DFT results

According to r2SCAN meta-GGA, Sc5Pt4In (P4/mmm, No. 123) has a nearest-neighbour bond length d(Sc–Pt) of 2.81 Å and a nearest-neighbour bond length d(Sc–In) of 3.15 Å.

At the r2SCAN meta-GGA level, MgAg2Zn2Ga2 (C2/m, No. 12) shows a per-atom electron population of the occupied Ga(4p) states of 2.9 and an EF-referenced center of mass of the occupied Ga 4p partial DOS of -3.35 eV.

At the r2SCAN meta-GGA level, Sr2ZnSbO6 (R-3) shows a real part of the dielectric function at 633 nm of 0.86 and an imaginary permittivity ε″ at 633 nm of 0.87.

At the r2SCAN meta-GGA level, MgTa3S6 (P6_322, No. 182) shows a per-atom electron population of the occupied Ta(5d) states of 4.0, a per-atom electron population of the occupied S(3p) states of 4.6 and an EF-referenced center of mass of the occupied S 3p partial DOS of -3.95 eV.

At the r2SCAN meta-GGA level, ZrTa2NbB4 (Pmm2, No. 25) shows an imaginary part of the interband dielectric function at 0.5 eV of 32, an imaginary part of the interband dielectric function at 0.75 eV of 28, an imaginary part of the interband dielectric function at 1 eV of 30, an imaginary part of the interband dielectric function at 1.25 eV of 31, an imaginary part of the interband dielectric function at 1.5 eV of 28 and an imaginary part of the interband dielectric function at 2 eV of 18.

At the r2SCAN meta-GGA level, Pd2PtZn (P4/mmm) shows a density of states at the Fermi level with spin-orbit coupling of 0.48 per eV per atom.

At the r2SCAN meta-GGA level, Zr6FeZn2 (P-62m, No. 189) shows a magnetic moment of 0.04 μB per atom.

According to r²SCAN+rVV10, Ba2CrS4 (Pnma) has an average electron effective mass of 1.30 m₀.